Relaxed structures from a DFT study of Ge on Al's site next to Hf on Al's site in AlN (P63mc)

They can include metastable forms and reference structures, such as a clean host or a free molecule. Learned potentials proposed many of the starting structures, and made any amorphous part.

A periodic cell (Al148GeHfN150), relaxed in DD-r2SCAN (23.6% exact exchange):
300
Lattice="15.468 0 0 -7.734 13.3956 0 0 0 14.8518" pbc="T T T"
Al -0.011 1.78 0.004
Al 9.28 1.768 0.007
Al 12.364 1.769 0.007
Al 10.824 4.458 0.001
Al 9.278 7.143 0
Al 4.624 9.832 0.007
Al 7.726 9.825 0.001
Ge 2.962 12.427 0.022
Al 6.166 12.503 0.007
N 1.573 9.704 1.813
N -0.091 12.586 1.813
N -0.004 1.784 1.896
N 3.09 1.789 1.887
N 6.176 1.811 1.881
N 9.305 1.779 1.908
N 12.392 1.821 1.894
N -1.539 4.472 1.884
N 1.547 4.461 1.887
N 4.639 4.465 1.886
N 7.734 4.467 1.886
N 10.831 4.47 1.895
N -3.091 7.147 1.887
N -0.003 7.127 1.878
N 3.109 7.122 1.881
N 6.189 7.144 1.886
N 9.283 7.146 1.89
N -4.637 9.825 1.887
N -1.534 9.831 1.874
N 4.646 9.849 1.908
N 7.739 9.824 1.895
N -6.177 12.507 1.884
N -3.111 12.51 1.878
N 6.226 12.501 1.894
Hf 1.669 11.68 2.346
Al 1.546 0.895 2.474
Al 4.635 0.901 2.467
Al 7.715 0.949 2.479
Al 13.916 0.89 2.496
Al 0 3.571 2.474
Al 3.094 3.573 2.472
Al 6.183 3.587 2.475
Al 9.281 3.586 2.483
Al 12.391 3.599 2.483
Al -1.547 6.249 2.472
Al 1.55 6.244 2.467
Al 4.65 6.241 2.475
Al 7.738 6.254 2.473
Al 10.829 6.257 2.477
Al -3.09 8.933 2.467
Al -0.007 8.899 2.462
Al 3.132 8.887 2.479
Al 6.199 8.924 2.483
Al 9.286 8.93 2.477
Al -4.642 11.611 2.472
Al -1.578 11.62 2.462
Al 7.765 11.612 2.483
Al 10.888 1.032 2.657
Al 4.791 11.593 2.657
N 3.348 12.65 2.788
N 1.553 0.896 4.366
N 4.642 0.898 4.358
N 7.737 0.906 4.368
N 13.924 0.895 4.39
N 0.005 3.577 4.366
N 3.096 3.574 4.363
N 6.187 3.579 4.365
N 9.268 3.607 4.37
N 12.397 3.61 4.373
N 4.646 6.249 4.365
N -1.539 6.262 4.361
N 1.552 6.251 4.358
N 7.74 6.255 4.363
N 10.833 6.26 4.366
N -3.084 8.936 4.357
N 0.008 8.925 4.35
N 3.106 8.927 4.368
N 6.21 8.903 4.37
N 9.291 8.932 4.366
N -4.627 11.611 4.361
N -1.547 11.62 4.35
N 1.502 11.584 4.448
N 7.777 11.611 4.373
N 10.833 1.077 4.537
N 4.802 11.523 4.537
Al 3.175 12.55 4.767
Al 3.096 1.79 4.949
Al 1.551 4.466 4.949
Al 0.006 7.144 4.946
Al -3.088 7.15 4.947
Al -4.633 9.826 4.947
Al -1.537 9.83 4.937
Al -3.091 12.509 4.946
Al 0.009 1.792 4.956
Al 6.182 1.795 4.952
Al 9.256 1.842 5.012
Al 12.414 1.845 5.022
Al -1.532 4.485 4.957
Al 4.64 4.466 4.953
Al 7.729 4.481 4.956
Al 10.832 4.473 4.955
Al 3.098 7.136 4.952
Al 6.198 7.133 4.956
Al 9.285 7.147 4.951
Al 1.551 9.807 4.978
Al 4.676 9.774 5.012
Al 7.743 9.824 4.955
Al -6.163 12.507 4.957
Al -0.013 12.515 4.978
Al 6.258 12.508 5.022
N 0.014 1.795 6.847
N 3.096 1.789 6.839
N 6.179 1.794 6.839
N -1.538 4.476 6.847
N 1.55 4.466 6.839
N 4.64 4.466 6.842
N 7.731 4.473 6.846
N 10.83 4.47 6.847
N -3.091 7.148 6.838
N 0.003 7.144 6.835
N 3.096 7.134 6.839
N 6.192 7.138 6.846
N 9.282 7.146 6.843
N -4.637 9.825 6.838
N -1.544 9.826 6.827
N 7.739 9.824 6.847
N -6.174 12.506 6.847
N -3.093 12.506 6.835
N 3.112 12.514 6.784
N 9.254 1.811 6.885
N 12.411 1.813 6.894
N 1.552 9.807 6.856
N 4.648 9.789 6.885
N -0.012 12.516 6.856
N 6.228 12.521 6.894
Al 1.553 0.895 7.43
Al 4.638 0.896 7.423
Al 7.722 0.905 7.436
Al 10.834 0.894 7.376
Al 0.005 3.577 7.43
Al 3.094 3.573 7.425
Al 6.187 3.577 7.428
Al 9.279 3.59 7.443
Al 12.381 3.591 7.447
Al 1.548 6.249 7.423
Al 4.644 6.249 7.428
Al -1.544 6.257 7.426
Al 7.737 6.254 7.434
Al 10.83 6.256 7.426
Al -3.091 8.932 7.418
Al -0.002 8.928 7.42
Al 3.097 8.915 7.436
Al 6.201 8.921 7.443
Al 9.286 8.931 7.426
Al -4.635 11.61 7.426
Al -1.55 11.609 7.42
Al 1.571 11.624 7.369
Al 4.644 11.615 7.376
Al 7.754 11.607 7.447
Al 13.942 0.906 7.456
N 1.546 0.893 9.321
N 4.635 0.894 9.313
N 7.721 0.902 9.315
N 10.826 0.897 9.289
N 13.929 0.898 9.336
N -0.001 3.572 9.321
N 3.092 3.572 9.316
N 6.185 3.576 9.318
N 9.279 3.585 9.327
N 12.372 3.583 9.331
N -1.55 6.25 9.315
N 1.545 6.247 9.313
N 4.642 6.249 9.318
N 7.734 6.252 9.324
N 10.826 6.254 9.318
N -3.099 8.928 9.308
N -0.013 8.921 9.304
N 3.095 8.916 9.315
N 6.197 8.923 9.327
N 9.282 8.929 9.318
N -4.644 11.608 9.315
N -1.562 11.603 9.304
N 1.54 11.606 9.283
N 4.643 11.607 9.289
N 7.742 11.603 9.331
Al 3.093 12.503 9.846
Al 0.002 1.787 9.911
Al 3.09 1.786 9.901
Al 6.178 1.79 9.898
Al 9.282 1.788 9.874
Al 12.37 1.786 9.884
Al -1.547 4.465 9.906
Al 1.545 4.463 9.901
Al 4.638 4.464 9.9
Al 7.732 4.467 9.907
Al 10.826 4.471 9.909
Al -3.096 7.144 9.898
Al -0.003 7.138 9.893
Al 3.092 7.135 9.898
Al 6.187 7.142 9.907
Al 9.281 7.145 9.904
Al -4.642 9.822 9.898
Al -1.555 9.819 9.885
Al 1.542 9.812 9.854
Al 4.642 9.824 9.874
Al 7.737 9.82 9.909
Al -6.188 12.503 9.906
Al -3.101 12.504 9.893
Al -0.012 12.505 9.854
Al 6.184 12.499 9.884
N 1.537 9.789 11.738
N -0.035 12.512 11.738
N 3.073 12.491 11.739
N -0.006 1.783 11.8
N 3.086 1.785 11.792
N 6.174 1.791 11.786
N 9.277 1.785 11.769
N 12.365 1.779 11.78
N -1.553 4.457 11.796
N 1.542 4.459 11.792
N 4.636 4.463 11.79
N 7.731 4.464 11.798
N 10.822 4.464 11.799
N -3.1 7.14 11.789
N -0.008 7.128 11.781
N 3.091 7.131 11.786
N 6.184 7.143 11.798
N 9.278 7.143 11.795
N -4.647 9.821 11.789
N -1.559 9.817 11.774
N 4.637 9.821 11.769
N 7.73 9.82 11.799
N -6.198 12.502 11.796
N -3.112 12.505 11.781
N 6.176 12.499 11.78
Al 1.507 11.587 12.246
Al 7.727 0.898 12.338
Al 10.817 0.875 12.326
Al -0.015 8.915 12.341
Al 3.094 8.923 12.338
Al -1.567 11.605 12.341
Al 4.619 11.61 12.326
Al 1.54 0.892 12.379
Al 4.632 0.893 12.369
Al 13.91 0.887 12.369
Al -0.005 3.567 12.379
Al 3.09 3.57 12.374
Al 6.182 3.573 12.373
Al 9.278 3.563 12.374
Al 12.366 3.561 12.372
Al -1.556 6.242 12.371
Al 1.542 6.245 12.369
Al 4.638 6.247 12.373
Al 10.823 6.248 12.378
Al 7.732 6.251 12.378
Al -3.103 8.926 12.369
Al 6.178 8.933 12.374
Al 9.275 8.929 12.378
Al -4.653 11.607 12.371
Al 7.72 11.609 12.372
N 1.412 11.532 14.093
N 7.728 0.903 14.235
N 10.815 0.855 14.223
N -0.032 8.897 14.233
N 3.099 8.921 14.235
N -1.592 11.6 14.233
N 4.601 11.618 14.223
N 1.538 0.892 14.269
N 4.633 0.893 14.262
N 13.907 0.886 14.268
N -0.006 3.566 14.269
N 3.091 3.571 14.265
N 6.184 3.575 14.262
N 9.281 3.555 14.271
N 12.362 3.553 14.265
N -1.56 6.236 14.261
N 1.543 6.246 14.262
N 4.641 6.248 14.262
N 10.821 6.245 14.269
N 7.732 6.251 14.268
N -3.106 8.924 14.261
N 6.172 8.94 14.271
N 9.272 8.929 14.269
N -4.661 11.606 14.261
N 7.71 11.609 14.265
Al 3.086 1.786 14.849
Al 6.18 1.792 14.839
Al -1.556 4.452 14.847
Al 1.542 4.459 14.849
Al 4.638 4.464 14.848
Al 7.733 4.462 14.847
Al -3.1 7.138 14.847
Al -0.013 7.122 14.839
Al 3.094 7.136 14.839
Al 6.183 7.146 14.847
Al -4.649 9.822 14.847
Al -1.559 9.817 14.828
Al 1.524 9.763 14.757
Al -6.203 12.501 14.847
Al -3.12 12.503 14.839
Al -0.064 12.514 14.757

A periodic cell (Al148GeHfN150, charge -1, net moment 1 μB), relaxed in DD-r2SCAN (23.6% exact exchange):
300
Lattice="15.468 0 0 -7.734 13.3956 0 0 0 14.8518" pbc="T T T"
Al 9.293 1.74 0.017
Al -0.01 1.781 0.004
Al 3.088 1.786 -0.001
Al 1.543 4.462 -0.001
Al 10.822 4.453 0.001
Al 9.276 7.142 0.001
Al 7.72 9.826 0.001
Al 4.606 9.859 0.017
Ge 2.958 12.425 0.051
N 1.543 9.654 1.821
N -0.15 12.585 1.821
N -0.008 1.782 1.897
N 3.087 1.789 1.888
N 6.17 1.815 1.883
N 9.294 1.79 1.918
N 12.389 1.826 1.887
N -1.542 4.47 1.885
N 1.545 4.459 1.888
N 4.637 4.464 1.888
N 7.73 4.47 1.887
N 10.827 4.47 1.896
N -3.097 7.144 1.888
N -0.014 7.117 1.882
N 3.109 7.116 1.883
N 6.188 7.14 1.887
N 9.28 7.145 1.892
N -4.643 9.823 1.888
N -1.549 9.823 1.878
N 4.65 9.835 1.918
N 7.737 9.822 1.896
N -6.181 12.506 1.885
N -3.125 12.506 1.882
N 6.228 12.497 1.887
Hf 1.728 11.715 2.198
Al 1.542 0.893 2.473
Al 4.635 0.896 2.466
Al 7.709 0.929 2.479
Al 13.904 0.884 2.491
Al -0.003 3.569 2.473
Al 3.092 3.572 2.472
Al 6.182 3.584 2.476
Al 9.274 3.586 2.486
Al 12.387 3.596 2.481
Al -1.552 6.246 2.474
Al 1.546 6.247 2.466
Al 4.647 6.242 2.476
Al 7.734 6.252 2.474
Al 10.826 6.254 2.477
Al -3.094 8.931 2.468
Al -0.014 8.898 2.471
Al 3.112 8.892 2.479
Al 6.195 8.92 2.486
Al 9.282 8.929 2.477
Al -4.648 11.609 2.474
Al -1.583 11.615 2.471
Al 7.76 11.61 2.481
Al 10.879 1.03 2.647
Al 4.784 11.587 2.647
N 3.38 12.669 2.8
N 1.551 0.895 4.366
N 4.638 0.897 4.359
N 7.73 0.911 4.37
N 13.922 0.895 4.387
N 0.003 3.576 4.366
N 3.094 3.573 4.364
N 6.184 3.58 4.368
N 9.264 3.612 4.374
N 12.396 3.611 4.372
N 1.548 6.249 4.359
N 4.644 6.246 4.368
N -1.543 6.261 4.364
N 7.737 6.254 4.364
N 10.83 6.259 4.368
N -3.091 8.933 4.36
N -0.001 8.921 4.36
N 3.106 8.92 4.37
N 6.213 8.898 4.374
N 9.288 8.93 4.368
N -4.631 11.609 4.364
N -1.556 11.614 4.36
N 1.514 11.592 4.429
N 7.777 11.61 4.372
N 10.828 1.086 4.536
N 4.807 11.515 4.537
Al 3.158 12.541 4.738
Al 3.095 1.789 4.948
Al 6.181 1.791 4.95
Al 1.549 4.466 4.948
Al -3.091 7.149 4.948
Al 0.004 7.147 4.946
Al 3.094 7.138 4.95
Al -4.635 9.825 4.948
Al -1.54 9.829 4.938
Al 1.551 9.831 4.947
Al -3.09 12.506 4.946
Al 0.008 12.504 4.947
Al 0.005 1.79 4.952
Al 9.25 1.841 5.005
Al 12.408 1.842 5.016
Al -1.534 4.484 4.957
Al 4.638 4.465 4.953
Al 7.726 4.48 4.957
Al 10.83 4.471 4.954
Al 6.195 7.131 4.957
Al 9.282 7.146 4.952
Al 4.671 9.771 5.005
Al 7.74 9.824 4.954
Al -6.165 12.505 4.957
Al 6.252 12.505 5.016
N 0.014 1.795 6.844
N 3.094 1.789 6.839
N 6.175 1.795 6.839
N -1.539 4.476 6.847
N 1.549 4.465 6.839
N 4.638 4.465 6.843
N 7.728 4.474 6.848
N 10.829 4.471 6.847
N -3.093 7.147 6.84
N 0.001 7.141 6.837
N 3.094 7.131 6.839
N 6.191 7.136 6.848
N 9.281 7.145 6.844
N -4.639 9.824 6.84
N -1.548 9.824 6.83
N 1.551 9.806 6.842
N 7.739 9.823 6.847
N -6.175 12.506 6.847
N -3.096 12.507 6.837
N -0.014 12.516 6.842
N 3.114 12.516 6.781
N 9.251 1.813 6.882
N 12.411 1.815 6.89
N 4.648 9.786 6.882
N 6.23 12.522 6.89
Al 1.571 11.624 7.348
Al 1.551 0.895 7.428
Al 4.638 0.895 7.422
Al 7.721 0.899 7.426
Al 10.832 0.892 7.365
Al 13.941 0.905 7.449
Al 0.003 3.576 7.428
Al 3.093 3.573 7.425
Al 6.185 3.576 7.428
Al 9.277 3.588 7.44
Al 12.38 3.591 7.444
Al 1.546 6.249 7.422
Al 4.642 6.249 7.428
Al -1.545 6.258 7.426
Al 7.735 6.253 7.435
Al 10.829 6.255 7.427
Al -3.092 8.933 7.419
Al 0.001 8.931 7.411
Al 3.092 8.917 7.426
Al 6.198 8.921 7.44
Al 9.284 8.931 7.427
Al -4.635 11.61 7.426
Al -1.547 11.611 7.411
Al 4.641 11.615 7.365
Al 7.752 11.607 7.444
N 1.547 0.894 9.32
N 4.635 0.895 9.312
N 7.721 0.901 9.308
N 10.827 0.899 9.282
N 13.932 0.9 9.328
N 0 3.574 9.32
N 3.092 3.572 9.317
N 6.185 3.576 9.318
N 9.279 3.586 9.324
N 12.372 3.586 9.328
N 1.544 6.247 9.312
N 4.642 6.249 9.318
N -1.551 6.251 9.315
N 7.733 6.252 9.326
N 10.825 6.254 9.319
N -3.1 8.928 9.31
N -0.013 8.922 9.298
N 3.093 8.916 9.308
N 6.198 8.923 9.324
N 9.281 8.928 9.319
N -4.643 11.608 9.315
N -1.561 11.604 9.298
N 1.54 11.607 9.269
N 4.644 11.608 9.282
N 7.744 11.602 9.328
Al 3.09 12.502 9.839
Al 0.002 1.788 9.909
Al 3.092 1.786 9.902
Al 6.181 1.788 9.896
Al 9.282 1.786 9.868
Al 12.37 1.786 9.877
Al -1.547 4.467 9.905
Al 1.545 4.465 9.902
Al 4.638 4.465 9.901
Al 7.732 4.466 9.909
Al 10.824 4.47 9.909
Al -3.096 7.145 9.899
Al -0.003 7.142 9.892
Al 3.091 7.139 9.896
Al 6.186 7.144 9.909
Al 9.28 7.145 9.906
Al -4.642 9.823 9.899
Al -1.552 9.821 9.883
Al 1.542 9.818 9.85
Al 4.64 9.826 9.868
Al 7.735 9.82 9.909
Al -6.187 12.503 9.905
Al -3.098 12.503 9.892
Al -0.008 12.503 9.85
Al 6.185 12.5 9.877
N 1.538 9.793 11.732
N -0.032 12.511 11.732
N 3.072 12.491 11.731
N -0.001 1.786 11.797
N 3.088 1.786 11.792
N 6.175 1.791 11.783
N 9.277 1.785 11.76
N 12.373 1.783 11.767
N -1.551 4.46 11.794
N 1.543 4.462 11.792
N 4.636 4.464 11.79
N 7.732 4.463 11.799
N 10.822 4.463 11.798
N -3.1 7.141 11.79
N -0.007 7.131 11.779
N 3.091 7.133 11.783
N 6.184 7.145 11.799
N 9.278 7.143 11.796
N -4.647 9.821 11.79
N -1.558 9.818 11.772
N 4.637 9.823 11.76
N 7.729 9.821 11.798
N -6.195 12.503 11.794
N -3.109 12.505 11.779
N 6.183 12.504 11.767
Al 7.732 0.895 12.339
Al 10.823 0.877 12.322
Al -0.01 8.921 12.347
Al 3.094 8.929 12.339
Al -1.56 11.607 12.347
Al 1.508 11.588 12.265
Al 4.623 11.615 12.322
Al 1.542 0.893 12.379
Al 4.636 0.892 12.371
Al 13.912 0.889 12.364
Al -0.004 3.569 12.379
Al 3.091 3.571 12.376
Al 6.183 3.572 12.375
Al 9.279 3.557 12.379
Al 12.368 3.561 12.37
Al -1.553 6.246 12.372
Al 1.542 6.249 12.371
Al 4.637 6.249 12.375
Al 10.823 6.247 12.38
Al 7.731 6.25 12.38
Al -3.1 8.928 12.371
Al 6.172 8.938 12.379
Al 9.274 8.93 12.38
Al -4.65 11.608 12.372
Al 7.72 11.611 12.37
N 1.392 11.521 14.107
N 7.728 0.91 14.229
N 10.838 0.875 14.198
N -0.029 8.897 14.232
N 3.104 8.918 14.229
N -1.591 11.602 14.232
N 4.629 11.629 14.198
N 1.541 0.893 14.269
N 4.634 0.893 14.263
N 13.916 0.891 14.261
N 9.281 3.546 14.275
N -0.004 3.568 14.269
N 3.091 3.572 14.266
N 6.182 3.575 14.262
N 12.366 3.56 14.261
N -1.56 6.238 14.26
N 1.543 6.247 14.263
N 4.64 6.247 14.262
N 7.73 6.25 14.27
N 10.82 6.244 14.27
N -3.106 8.924 14.262
N 6.164 8.945 14.275
N 9.27 8.929 14.27
N -4.659 11.606 14.26
N 7.719 11.61 14.262
Al 6.184 1.79 14.843
Al 12.365 1.771 14.849
Al -1.556 4.456 14.847
Al 4.639 4.465 14.85
Al 7.735 4.456 14.848
Al -3.1 7.139 14.848
Al -0.013 7.129 14.845
Al 3.095 7.141 14.843
Al 6.179 7.151 14.848
Al -4.649 9.822 14.848
Al -1.553 9.821 14.832
Al 1.539 9.764 14.788
Al -6.201 12.501 14.847
Al -3.114 12.5 14.845
Al -0.057 12.527 14.788
Al 6.169 12.504 14.849

A periodic cell (Al148GeHfN150, charge -2), relaxed in DD-r2SCAN (23.6% exact exchange):
300
Lattice="15.468 0 0 -7.734 13.3956 0 0 0 14.8518" pbc="T T T"
Al 9.316 1.687 0.03
Al -0.005 1.784 0.002
Al 3.093 1.786 0
Al 10.821 4.444 0
Al 1.546 4.465 0
Al 4.642 4.467 -0.001
Al 9.275 7.142 0.001
Al 7.712 9.829 0
Al 4.571 9.905 0.031
Ge 2.897 12.389 0.095
N 1.523 9.621 1.842
N -0.187 12.584 1.842
N -0.009 1.781 1.896
N 3.086 1.789 1.889
N 6.165 1.817 1.885
N 9.282 1.804 1.934
N 12.385 1.823 1.88
N -1.544 4.466 1.885
N 1.545 4.458 1.889
N 4.637 4.464 1.889
N 7.727 4.472 1.889
N 10.826 4.471 1.896
N -3.099 7.141 1.889
N -0.021 7.106 1.886
N 3.109 7.111 1.885
N 6.19 7.136 1.889
N 9.279 7.144 1.893
N -4.647 9.821 1.889
N -1.558 9.818 1.884
N 4.656 9.816 1.934
N 7.738 9.82 1.896
N -6.185 12.505 1.885
N -3.138 12.504 1.886
N 6.224 12.494 1.88
Hf 1.734 11.718 2.157
Al 1.54 0.892 2.471
Al 4.636 0.893 2.465
Al 7.707 0.92 2.48
Al 13.896 0.879 2.482
Al -0.004 3.568 2.471
Al 3.092 3.572 2.472
Al 6.182 3.583 2.475
Al 9.271 3.588 2.486
Al 12.383 3.589 2.476
Al -1.556 6.241 2.474
Al 1.544 6.248 2.465
Al 4.647 6.242 2.475
Al 7.733 6.251 2.473
Al 10.825 6.252 2.476
Al -3.098 8.928 2.468
Al -0.024 8.89 2.479
Al 3.102 8.894 2.48
Al 6.195 8.915 2.486
Al 9.28 8.928 2.476
Al -4.654 11.608 2.474
Al -1.594 11.61 2.479
Al 7.752 11.61 2.476
Al 10.862 1.017 2.624
Al 4.765 11.578 2.624
N 3.375 12.666 2.801
N 1.55 0.894 4.365
N 4.635 0.896 4.361
N 7.724 0.912 4.374
N 13.922 0.894 4.381
N 0.002 3.575 4.365
N 3.093 3.572 4.365
N 6.182 3.58 4.369
N 9.262 3.617 4.377
N 12.395 3.61 4.369
N 1.546 6.246 4.361
N 4.645 6.244 4.369
N -1.547 6.257 4.366
N 7.737 6.254 4.365
N 10.828 6.259 4.368
N -3.096 8.929 4.361
N -0.011 8.915 4.369
N 3.105 8.914 4.374
N 6.216 8.893 4.377
N 9.287 8.928 4.368
N -4.636 11.607 4.366
N -1.567 11.608 4.369
N 1.512 11.59 4.446
N 7.776 11.609 4.369
N 10.825 1.085 4.527
N 4.805 11.512 4.528
Al 3.15 12.535 4.724
Al 0.003 1.788 4.947
Al 3.094 1.788 4.946
Al 6.18 1.79 4.948
Al 1.548 4.465 4.946
Al -3.093 7.148 4.948
Al 0.001 7.143 4.947
Al 3.093 7.137 4.948
Al -4.637 9.823 4.948
Al -1.545 9.825 4.942
Al 1.548 9.831 4.937
Al -3.094 12.505 4.947
Al 0.007 12.5 4.937
Al 9.249 1.839 4.995
Al 12.403 1.838 5.005
Al -1.536 4.481 4.954
Al 4.638 4.464 4.953
Al 7.725 4.48 4.957
Al 10.829 4.47 4.952
Al 6.195 7.129 4.957
Al 9.281 7.145 4.951
Al 4.67 9.77 4.995
Al 7.738 9.823 4.952
Al -6.169 12.504 4.954
Al 6.246 12.502 5.005
N 0.016 1.796 6.839
N 3.093 1.789 6.838
N 6.172 1.796 6.838
N -1.538 4.475 6.845
N 1.549 4.464 6.838
N 4.638 4.464 6.844
N 7.727 4.475 6.848
N 10.829 4.472 6.845
N -3.094 7.146 6.841
N 0 7.137 6.837
N 3.095 7.127 6.838
N 6.192 7.134 6.848
N 9.28 7.145 6.846
N -4.64 9.823 6.841
N -1.552 9.821 6.832
N 1.549 9.8 6.839
N 7.74 9.822 6.845
N -6.175 12.506 6.845
N -3.1 12.507 6.837
N -0.02 12.517 6.839
N 3.117 12.516 6.776
N 9.251 1.814 6.875
N 12.412 1.816 6.881
N 4.649 9.784 6.875
N 6.232 12.521 6.881
Al 1.57 11.623 7.33
Al 1.551 0.895 7.426
Al 4.638 0.895 7.422
Al 7.721 0.899 7.418
Al 10.832 0.891 7.355
Al 13.941 0.905 7.439
Al 0.004 3.576 7.426
Al 3.093 3.572 7.425
Al 6.186 3.575 7.428
Al 9.277 3.586 7.436
Al 12.38 3.59 7.439
Al 1.546 6.249 7.422
Al 4.642 6.249 7.428
Al -1.545 6.256 7.427
Al 7.735 6.252 7.437
Al 10.828 6.254 7.429
Al -3.092 8.932 7.423
Al 0 8.93 7.407
Al 3.092 8.917 7.418
Al 6.197 8.921 7.436
Al 9.283 8.93 7.429
Al -4.635 11.61 7.427
Al -1.548 11.611 7.407
Al 4.64 11.615 7.355
Al 7.752 11.606 7.439
N 1.55 0.894 9.317
N 4.636 0.894 9.311
N 7.722 0.904 9.298
N 10.83 0.901 9.27
N 13.936 0.902 9.315
N 0.002 3.575 9.317
N 3.093 3.572 9.317
N 6.187 3.577 9.318
N 9.28 3.588 9.319
N 12.374 3.589 9.321
N 1.545 6.247 9.311
N 4.644 6.249 9.318
N -1.55 6.252 9.316
N 7.734 6.252 9.327
N 10.826 6.254 9.32
N -3.099 8.928 9.313
N -0.014 8.921 9.292
N 3.096 8.915 9.298
N 6.2 8.923 9.319
N 9.282 8.928 9.32
N -4.642 11.608 9.316
N -1.562 11.603 9.292
N 1.541 11.607 9.254
N 4.648 11.608 9.27
N 7.748 11.601 9.321
Al 1.544 9.819 9.839
Al -0.006 12.504 9.839
Al 3.092 12.502 9.829
Al 0.003 1.788 9.906
Al 3.094 1.786 9.903
Al 6.185 1.787 9.895
Al 9.284 1.785 9.864
Al 12.374 1.787 9.867
Al -1.546 4.467 9.905
Al 1.547 4.466 9.903
Al 4.641 4.466 9.903
Al 7.736 4.465 9.912
Al 10.825 4.467 9.91
Al -3.095 7.145 9.903
Al -0.001 7.145 9.894
Al 3.093 7.142 9.895
Al 6.187 7.147 9.912
Al 9.281 7.145 9.909
Al -4.641 9.823 9.903
Al -1.548 9.823 9.887
Al 4.64 9.828 9.864
Al 7.734 9.821 9.91
Al -6.186 12.503 9.905
Al -3.094 12.502 9.894
Al 6.187 12.503 9.867
N 9.279 1.784 11.748
N 12.385 1.788 11.748
N 1.541 9.791 11.714
N 4.638 9.824 11.748
N -0.031 12.515 11.714
N 3.076 12.493 11.714
N 6.194 12.512 11.748
N 0.006 1.79 11.792
N 3.092 1.787 11.792
N 6.178 1.792 11.779
N -1.547 4.463 11.792
N 1.547 4.464 11.792
N 4.64 4.465 11.791
N 7.737 4.463 11.801
N 10.823 4.462 11.798
N -3.098 7.142 11.792
N -0.004 7.135 11.78
N 3.093 7.134 11.779
N 6.186 7.149 11.801
N 9.279 7.144 11.798
N -4.645 9.821 11.792
N -1.552 9.821 11.774
N 7.728 9.822 11.798
N -6.189 12.504 11.792
N -3.104 12.504 11.78
Al 7.738 0.892 12.339
Al 10.833 0.879 12.319
Al 3.094 8.935 12.339
Al 1.51 11.589 12.256
Al 4.631 11.622 12.319
Al 1.545 0.893 12.379
Al 4.642 0.891 12.374
Al 13.917 0.891 12.358
Al 9.283 3.546 12.39
Al -0.001 3.572 12.379
Al 3.094 3.573 12.377
Al 6.187 3.57 12.377
Al 12.371 3.558 12.371
Al -1.549 6.249 12.375
Al 10.824 6.245 12.383
Al 1.545 6.254 12.374
Al 4.638 6.253 12.377
Al 7.731 6.25 12.384
Al -3.094 8.931 12.376
Al 0.002 8.929 12.359
Al 6.165 8.946 12.39
Al 9.273 8.931 12.383
Al -4.644 11.61 12.375
Al -1.547 11.612 12.359
Al 7.72 11.614 12.371
N 1.349 11.496 14.072
N 7.724 0.916 14.221
N 10.869 0.907 14.166
N -0.018 8.9 14.24
N 3.109 8.911 14.221
N -1.582 11.61 14.24
N 4.672 11.639 14.166
N 1.547 0.895 14.268
N 4.636 0.895 14.265
N 13.931 0.899 14.254
N 9.282 3.534 14.282
N 0.002 3.572 14.268
N 3.093 3.573 14.267
N 6.183 3.576 14.263
N 12.376 3.57 14.26
N -1.555 6.242 14.262
N 1.546 6.247 14.265
N 4.641 6.246 14.263
N 7.729 6.249 14.272
N 10.82 6.243 14.272
N -3.102 8.926 14.265
N 9.269 8.929 14.272
N 6.154 8.952 14.282
N -4.653 11.607 14.262
N 7.733 11.613 14.26
Al 6.192 1.788 14.843
Al 12.368 1.77 14.835
Al 7.741 4.449 14.849
Al -1.552 4.46 14.847
Al -3.098 7.14 14.848
Al -0.008 7.138 14.849
Al 3.097 7.148 14.843
Al 6.177 7.16 14.849
Al -4.647 9.823 14.848
Al -1.539 9.829 14.835
Al 1.57 9.788 14.816
Al -6.195 12.502 14.847
Al -3.103 12.499 14.849
Al -0.019 12.541 14.816
Al 6.169 12.506 14.835
